Q: What does r2SCAN+rVV10 give for ITZO glass (Sn:Zn:In = 51:35:14) (remark: a learned potential made the glass)?
A: The minimum thermal conductivity at 300 K (Cahill-Pohl model) is 0.96 W m-1 K-1, the high-temperature minimum thermal conductivity (Cahill model) is 1.1 W m-1 K-1, the compressional wave velocity is 5.20 km/s and the transverse sound velocity v$_{t}$ is 2.66 km/s.

Task: estimate the r2SCAN+rVV10 result for titanium lanthanum aluminum niobium oxide glass (La/(Ti+La+Al+Nb) = 0.2, Al/(Ti+La+Al+Nb) = 0.18, Nb/(Ti+La+Al+Nb) = 0.15) (remark: a learned potential made the glass).
Answer: minimum thermal conductivity at 300 K (Cahill-Pohl model) 1.0 W m-1 K-1, high-temperature minimum thermal conductivity (Cahill model) 1.2 W m-1 K-1, compressional wave velocity 5.65 km/s and transverse sound velocity v$_{t}$ 2.95 km/s

Q: What does r2SCAN+rVV10 give for Se-Te-Ge glass (42 at.% Te and 8 at.% Ge, balance Se) (remark: a learned potential made the glass; its conductivities tend to be high)?
A: The minimum thermal conductivity at 300 K (Cahill-Pohl model) is 0.24 W m-1 K-1, the high-temperature minimum thermal conductivity (Cahill model) is 0.24 W m-1 K-1, the compressional wave velocity is 2.14 km/s and the transverse sound velocity v$_{t}$ is 1.13 km/s.

Task: estimate the r2SCAN+rVV10 result for amorphous Sn66Zn29Si5 oxide (remark: a learned potential made the glass).
Answer: minimum thermal conductivity at 300 K (Cahill-Pohl model) 0.95 W m-1 K-1, high-temperature minimum thermal conductivity (Cahill model) 1.1 W m-1 K-1, compressional wave velocity 5.25 km/s and transverse sound velocity v$_{t}$ 2.60 km/s

Task: estimate the r2SCAN+rVV10 result for zirconium aluminum niobium yttrium oxide glass (Al/(Zr+Al+Nb+Y) = 0.26, Nb/(Zr+Al+Nb+Y) = 0.23, Y/(Zr+Al+Nb+Y) = 0.15) (remark: a learned potential made the glass).
Answer: minimum thermal conductivity at 300 K (Cahill-Pohl model) 1.1 W m-1 K-1, high-temperature minimum thermal conductivity (Cahill model) 1.3 W m-1 K-1, compressional wave velocity 6.02 km/s and transverse sound velocity v$_{t}$ 3.08 km/s

Q: What does r2SCAN+rVV10 give for Te-Ge-Se glass (18 at.% Ge and 10 at.% Se, balance Te) (remark: a learned potential made the glass; its conductivities tend to be high)?
A: The minimum thermal conductivity at 300 K (Cahill-Pohl model) is 0.23 W m-1 K-1, the high-temperature minimum thermal conductivity (Cahill model) is 0.23 W m-1 K-1, the compressional wave velocity is 2.18 km/s and the transverse sound velocity v$_{t}$ is 1.17 km/s.

Q: What does r2SCAN+rVV10 give for ITZO glass (Zn:In:Sn = 58:23:19) (remark: a learned potential made the glass)?
A: The minimum thermal conductivity at 300 K (Cahill-Pohl model) is 0.93 W m-1 K-1, the high-temperature minimum thermal conductivity (Cahill model) is 1.0 W m-1 K-1, the compressional wave velocity is 5.07 km/s and the transverse sound velocity v$_{t}$ is 2.50 km/s.

Task: estimate the r2SCAN+rVV10 result for Te-Sb glass (13 at.% Sb, balance Te) (remark: a learned potential made the glass; its conductivities tend to be high).
Answer: minimum thermal conductivity at 300 K (Cahill-Pohl model) 0.23 W m-1 K-1, high-temperature minimum thermal conductivity (Cahill model) 0.23 W m-1 K-1, compressional wave velocity 2.20 km/s and transverse sound velocity v$_{t}$ 1.16 km/s

Q: What does r2SCAN+rVV10 give for Hf-Zr-Ti-O glass (cation ratio Hf:Zr:Ti = 53:34:13) (remark: a learned potential made the glass)?
A: The minimum thermal conductivity at 300 K (Cahill-Pohl model) is 0.96 W m-1 K-1, the high-temperature minimum thermal conductivity (Cahill model) is 1.1 W m-1 K-1, the compressional wave velocity is 5.06 km/s and the transverse sound velocity v$_{t}$ is 2.60 km/s.

Task: estimate the r2SCAN+rVV10 result for Se-Ga-Ge glass (29 at.% Ga and 13 at.% Ge, balance Se) (remark: a learned potential made the glass; its conductivities tend to be high).
Answer: minimum thermal conductivity at 300 K (Cahill-Pohl model) 0.38 W m-1 K-1, high-temperature minimum thermal conductivity (Cahill model) 0.39 W m-1 K-1, compressional wave velocity 2.95 km/s and transverse sound velocity v$_{t}$ 1.66 km/s

Q: What does r2SCAN+rVV10 give for tin zinc zirconium oxide glass (Zn/(Sn+Zn+Zr) = 0.38, Zr/(Sn+Zn+Zr) = 0.06) (remark: a learned potential made the glass)?
A: The minimum thermal conductivity at 300 K (Cahill-Pohl model) is 0.99 W m-1 K-1, the high-temperature minimum thermal conductivity (Cahill model) is 1.1 W m-1 K-1, the compressional wave velocity is 5.39 km/s and the transverse sound velocity v$_{t}$ is 2.75 km/s.

Q: What does r2SCAN+rVV10 give for Ge$_{3}$PSe$_{2}$S$_{4}$ glass (remark: a learned potential made the glass; its conductivities tend to be high)?
A: The minimum thermal conductivity at 300 K (Cahill-Pohl model) is 0.39 W m-1 K-1, the high-temperature minimum thermal conductivity (Cahill model) is 0.40 W m-1 K-1, the compressional wave velocity is 2.98 km/s and the transverse sound velocity v$_{t}$ is 1.69 km/s.

Task: estimate the r2SCAN+rVV10 result for tin indium magnesium oxide glass (In/(Sn+In+Mg) = 0.24, Mg/(Sn+In+Mg) = 0.18) (remark: a learned potential made the glass).
Answer: minimum thermal conductivity at 300 K (Cahill-Pohl model) 0.99 W m-1 K-1, high-temperature minimum thermal conductivity (Cahill model) 1.1 W m-1 K-1, compressional wave velocity 5.41 km/s and transverse sound velocity v$_{t}$ 2.76 km/s

Q: What does r2SCAN+rVV10 give for niobium lanthanum titanium silicon oxide glass (La/(Nb+La+Ti+Si) = 0.17, Ti/(Nb+La+Ti+Si) = 0.12, Si/(Nb+La+Ti+Si) = 0.1) (remark: a learned potential made the glass)?
A: The minimum thermal conductivity at 300 K (Cahill-Pohl model) is 0.87 W m-1 K-1, the high-temperature minimum thermal conductivity (Cahill model) is 0.96 W m-1 K-1, the compressional wave velocity is 4.83 km/s and the transverse sound velocity v$_{t}$ is 2.58 km/s.

Q: What does r2SCAN+rVV10 give for HfMgON glass (26.1 at.% Hf, 12.9 at.% Mg, 53.1 at.% O and 7.9 at.% N) (remark: a learned potential made the glass)?
A: The minimum thermal conductivity at 300 K (Cahill-Pohl model) is 0.98 W m-1 K-1, the high-temperature minimum thermal conductivity (Cahill model) is 1.1 W m-1 K-1, the compressional wave velocity is 5.12 km/s and the transverse sound velocity v$_{t}$ is 2.68 km/s.

Q: What does r2SCAN+rVV10 give for amorphous In49Ga32Mg12Zn7 oxide (remark: a learned potential made the glass)?
A: The minimum thermal conductivity at 300 K (Cahill-Pohl model) is 0.96 W m-1 K-1, the high-temperature minimum thermal conductivity (Cahill model) is 1.1 W m-1 K-1, the compressional wave velocity is 5.10 km/s and the transverse sound velocity v$_{t}$ is 2.65 km/s.